First-principles data

interstitial H in amorphous In-Sn-O with an In/Sn atomic ratio of 1/1, averaged over sites | HSE06 + transition-state theory with r²SCAN prefactors (remark: a learned potential made the glass; not checked against measurements; in r2SCAN it would probably ionise first at some sites; a larger cell would probably lower r2SCAN's barrier at some sites) | log10 of the hop rate (s⁻¹) for the lowest-barrier H jump between metal atoms, charge state -1, 100 °C 2.4 | log10 of the hop rate (s⁻¹) for the lowest-barrier H jump between metal atoms, charge state -1, 250 °C 5.5 | log10 of the hop rate (s⁻¹) for the lowest-barrier H jump between metal atoms, charge state -1, 400 °C 7.2
(101) surface of α-cristobalite SiO2 with 4.9 Q³ silanols/nm², band of the bend of CH bonded to two C and Ru (mixed with the C-C stretch of CH bonded to two C and Ru; the highest in wavenumber of 5 such; 2 modes per cell) at the reacting site before the step O-Ru(C5H5)* + H2O → O-Ru(OH)* + CpH (earlier: RuCp2 binds at O-H and loses Cp as CpH), cell covering 1.6 square nanometres | PBEsol (remark: not checked against measurements) | IR intensity per cell with the field normal to the surface 0.7 km/mol
In on Hf's site near the interface of amorphous HfO2 on amorphous InGaZn4O7, 2.6 Å into the amorphous HfO2 from interface 1, at a site bonded to 7 O | HISS (remark: one site in one model; shallow levels aren't counted; includes a wider rearrangement of the stack) | stable defect charge at EF − EV = 0, with EV that of a-InGaZn4O7 1 e | stable charge state with the Fermi level at the conduction band minimum of a-InGaZn4O7 -1 e
α-germanium selenide (space group Pnma), Ca incorporated on the Ge sublattice | DD-RSH-CAM | sole stable charge state 0.00 e
bare α-Al2O3(0001), ordered monolayer of the thiol C7H8S (R-SH → RS* + H*, R = benzyl, H* on a surface anion), 5.11 molecules per nm², 2 per cell | BEEF-vdW on rev-vdW-DF2 geometries (remark: this kind of calculation missed its lab check; such changes were mostly too negative) | Φ_coated − Φ_uncoated (step in E_vac at zero band bending) 1.04 eV
the reaction Rh(CH2CHCHCH2)(Cp)* → Rh(CH2CHCHCH)(Cp)* + H* on Rh(111) precovered with 12.7 H per nm², 1.57 nm² cell | harmonic transition-state theory on rev-vdW-DF2 (remark: this method missed its lab check on clean surfaces' barriers; may be too fast, as any rise to the separated fragments isn't counted) | log₁₀ of the reaction probability per gas-surface collision at 300 °C, without blocking by the layer 0.0
reaction CH3C(N)NCH2O* + O* → CH3C(N)NCHO* + OH* on the Cu(111) surface | optB88-vdW//rev-vdW-DF2 (remark: the same calculation in rev-vdW-DF2 missed its lab check) | activation energy Ea (reference: reactants adsorbed separately) 0.90 eV
clean (010) surface of the β polymorph of Ga2O3, band of the antisymmetric deformation of CH3 bonded to N (4 modes per cell) at the reacting site after the step SiMe3(NMe2) → SiMe3* + NMe2*, cell covering 1.4 square nanometres | rev-vdW-DF2 (remark: such values missed their lab check in r2SCAN+rVV10; the product may have lower forms) | harmonic vibrational frequency (intensity-weighted average) 1453 1/cm
a-InGaZnO4, initially bare, with O swapped for 2 Br at 3.4 nm⁻², recoil ejection of InBr from the surface, kick away from the surface along its normal, on InBr as a whole, 3 In-O and 2 In-Br anchoring bonds, In 1.86 Å below the topmost atom, 1.16 nm² cell, 0 K | r²SCAN+rVV10 on r²SCAN geometries (remark: not checked against measurements; a learned potential made the glass) | unrelaxed binding energy of InBr (cost of removal as a neutral unit, all atoms fixed) 7.02 eV
a Si dangling bond (backed by three Si) near the interface of SiO2 on Si(001), 0.7 Å into the Si from interface 2, total charge 0, reaction: Si-F + H2O → Si-OH + HF | HSE06 (remark: one path at one site in one model; not checked against measurements) | forward activation energy 1.15 eV | backward barrier 0.93 eV | reaction energy 0.21 eV
ferroelectric Pca2_1 HfO2(001) film sandwiched between Ti-terminated TiN(111) electrodes under short-circuit conditions, 8 cation planes thick, rock-salt TiN strained to fit the film, abrupt single-domain model, polarization counted from cubic fluorite, polarized from bottom to top, with one O moved from the film's outermost layer into the electrode at the top interface, one per 79 Å², neutral cell, planes counted from the interface that the polarization points away from | r²SCAN+rVV10 (remark: not checked against measurements; an electrode reconstructed; the defect may be spread over several sites) | cation–anion polar displacement along the film normal in cation plane 2 0.27 Å | cation–anion polar displacement along the film normal in cation plane 3 0.28 Å | cation–anion polar displacement along the film normal in cation plane 4 0.28 Å | cation–anion polar displacement along the film normal in cation plane 5 0.29 Å | cation–anion polar displacement along the film normal in cation plane 6 0.28 Å | cation–anion polar displacement along the film normal in cation plane 7 0.28 Å
hydrogen interstitial (H_i) in a-In-Si-Zn-O with In:Si:Zn = 3:1:2, averaged across sites, EF at the CBM, relative to half the H2 energy | r2SCAN (remark: a learned potential made the glass; not checked against measurements) | formation energy in charge state +1 -0.83 eV | DFE in charge state -1 (hydride only in charge state -1) 1.08 eV